First-principles data

Within PET-MAD-S 1.6 (machine-learned potential), Ga2Ba3O6 (I4/mmm, No. 139) (remark: without LO-TO splitting) is found to have a highest optical phonon frequency at Γ of 605 cm⁻¹.